TaTi3Cu6Ga2 (Cm, no. 8)
functional: r²SCAN
mean interatomic distance between titanium and its 12 nearest neighbouring atoms: 2.710 Å
mean interatomic distance between tantalum and its 12 nearest neighbouring atoms: 2.715 Å

Zr3Ti5Au2Ag2 (Imm2, no. 44)
functional: r²SCAN
mean interatomic distance between titanium and its 12 nearest neighbouring atoms: 2.977 Å

Ta4TiPt3 (Cmmm)
functional: r²SCAN
mean interatomic distance between titanium and its 12 nearest neighbouring atoms: 2.883 Å

ZrTi2Co3Cu6 (Fmmm)
functional: r²SCAN
mean interatomic distance between titanium and its 12 nearest neighbouring atoms: 2.598 Å

TaTi2Ni3Al18 (C2, no. 5)
functional: r²SCAN
mean interatomic distance between titanium and its 12 nearest neighbouring atoms: 2.788 Å
mean interatomic distance between tantalum and its 12 nearest neighbouring atoms: 2.784 Å

TiVPd4 (C2/m)
functional: r²SCAN
mean interatomic distance between titanium and its 12 nearest neighbouring atoms: 2.739 Å

HfTiZrNi4Si4 (Imm2, no. 44)
functional: r²SCAN
mean interatomic distance between titanium and its 12 nearest neighbouring atoms: 2.731 Å

ScHfZr5Ti (Amm2, no. 38)
functional: r²SCAN
mean interatomic distance between titanium and its 12 nearest neighbouring atoms: 3.166 Å

ZrTiTa3Si4 (P21, no. 4)
functional: r²SCAN
mean interatomic distance between titanium and its 12 nearest neighbouring atoms: 2.983 Å
mean interatomic distance between zirconium and its 12 nearest neighbouring atoms: 2.993 Å